First-principles data

Formula, Symmetry, Case, Functional, Remark, Result
RuNi2Cu2, R-3m, "(10-11) surface, 4.4 Å film", r2SCAN+SOC, -, density of states within about 0.2 eV of the Fermi level 1.257 states/eV per atom
tetragonal Al (aluminium), I4/mmm, "antimony at a substitutional site (SbAl), 1 in every 36 substituted", HSE, -, substitution energy 0.99 eV
orthorhombic Mg3MnN3, Cmcm, -, LDA, -, calculated widest gap near the Fermi level 0.384 eV; calculated gap between filled and empty levels 0.384 eV
Ti3Rh2Pt2, C2/m, -, BLYP, -, density of states within about 0.2 eV of the Fermi level 0.871 states/eV per atom
Pt2B, -, "(10-11) film, about 10 Å thick, with Au for the outermost Pt", GGA-PBEsol, -, work function 5.23 eV
monoclinic Zn3Sn2SiO9, C2, -, HSE, -, energy of formation -1.71 eV per atom
monoclinic Cd3ZnSe4, Pm, "cadmium-site antimony (SbCd) (site 1 of 3), 1 in every 12 substituted", vdW-DF, -, calculated widest gap near the Fermi level 1.087 eV; calculated gap between filled and empty levels 0.000 eV
tetragonal Sc2CoSi2, P4/mbm, "neutral cobalt on the silicon site (CoSi), 30-atom supercell", r²SCAN, -, mean outward shift of the defect site's first shell of neighbours -0.019 Å; largest shift of a host atom 0.112 Å
In2Al6As3Sb5, R3m, "neutral Al vacancy (site 4 of 6), 48-atom cell, from the pure elements", HSE, doubtful: it includes the strain energy of another functional's geometry, defect formation energy 4.48 eV
orthorhombic MgCu2O3, Pmmn, "magnesium-site aluminum (AlMg), 1 in every 8 substituted", HSE, "doubtful: the cells may differ in a second way, such as a distortion that only some of them made, so their differences needn't come from the stated change", substitution energy -1.53 eV
Na4UO5, I4/m, "(001) surface, 4.6 Å film", r²SCAN, -, surface energy 0.57 J/m²
tetragonal Pd9NiSn2, P4/mmm, -, r2SCAN-L, not the ground state; doubtful: it includes the strain energy of another functional's geometry, energy of formation -0.26 eV per atom
cubic TaMo15, Pm-3m, "neutral interstitial hydrogen atom (H_i), 32-atom supercell", HSE, -, density of states within about 0.4 eV of the Fermi level 0.424 states/eV per atom
trigonal Mo2CrRuN4, P-3m1, "nitrogen-site chlorine (ClN) (next to 3 Mo and 3 Ru), 1 in every 16 substituted", r²SCAN, -, substitution energy 0.49 eV
rhombohedral Ag2Cu5, R-3m, "(11-20) surface plane, 6.7 Å thick film", LDA, doubtful, density of states within about 0.2 eV of the Fermi level 0.332 states/eV per atom
monoclinic HfTiNi2, P21/m, "(010) surface plane, 5.9 Å thick film", HISS, doubtful: it includes the strain energy of another functional's geometry, surface energy 2.36 J/m²
orthorhombic Ca2ZrO4, Pbam, "(100) surface plane, 5.7 Å thick film", SevenNet-l3i5 (machine-learned potential), -, surface energy 1.28 J/m²
monoclinic Bi4Sb2SeTe8, Cm, "two-dimensional crystal, N = 2 layers", sX-LDA, doubtful, electron affinity 4.83 eV
monoclinic Sc4AsTe3Se, Cm, -, r²SCAN, -, density of states within about 0.4 eV of the Fermi level 0.399 states/eV per atom; shear modulus (Hill average) 37.40 GPa; Young's modulus (Hill average) 91.44 GPa; energy of mixing from Sc4AsSe4 and Sc4AsTe4 in the I4/m structure 20.87 meV/atom; Poisson's ratio (Hill average) 0.223; longitudinal speed of sound in a polycrystal 4.523 km/s
tetragonal UGeTe, I4/mmm, -, HSE, -, net moment 0.68 μB per atom
orthorhombic Ca2Mg2CuSe5, Imm2, -, PET-MAD-S 1.6 (machine-learned potential), -, highest zone-centre vibration of the computed cell 267.8 cm⁻¹
tetragonal Sr3CaS4, P4/mmm, "(110) surface plane, 14.7 Å thick film", AM05, -, electron affinity 1.63 eV
cubic MgPtPdGe, F-43m, -, MS-B86bl, -, density of states within about 0.2 eV of the Fermi level 0.418 states/eV per atom; mean Fermi velocity 6.878 10⁵ m/s
tetragonal Cs2NiCl5, I4mm, "(100) surface plane, 14.4 Å thick film", r²SCAN, -, largest spin moment on one atom 0.860 μB
tetragonal KBH4 (potassium tetrahydridoborate), P42/nmc, "(001) surface plane, 6.5 Å thick film", PBEsol+D3(BJ), -, electron affinity 0.78 eV
TiTaMo2, P4mm, -, BEEF-vdW, -, density of states within about 0.4 eV of the Fermi level 1.026 states/eV per atom
SnSi4CGe4, I-4m2, "neutral Sn interstitial, 50-atom cell, from the pure elements", r²SCAN, -, defect formation energy 4.43 eV
monoclinic SrH4O2Cl2, C2/c, "chlorine-site sulfur (SCl), 1 in every 8 substituted", HSE06+D3(BJ), doubtful: it includes the strain energy of another functional's geometry, substitution energy 3.18 eV
alpha-silver gallate, R-3m, "gallium-site chromium (CrGa), 14.3% Cr-doped", AM05, -, net spin moment of the cell 3 μB; largest spin moment on one atom 2.722 μB
monoclinic Hf2Co3Si4, P21/c, "(001) surface plane, 7.2 Å thick film", HSE, doubtful: it includes the strain energy of another functional's geometry, surface energy 2.48 J/m²
tetragonal manganese mononitride, -, "manganese-site copper (CuMn), 1 in every 16 substituted", BEEF-vdW, -, density of states within about 0.4 eV of the Fermi level 0.413 states/eV per atom; spin polarisation near the Fermi level 5.67 %; net spin moment of the cell 4.343 μB; largest spin moment on one atom 3.264 μB
tetragonal YScCu, P4/nmm, "(100) surface plane, 11.1 Å thick film", GAM, -, density of states within about 0.2 eV of the Fermi level 1.326 states/eV per atom